First-principles data

Q: What does r²SCAN give for ZrSnO4 (Cmmm)?
A: The mass of O2 liberated in step 1 per unit mass of starting material is 11.7 %.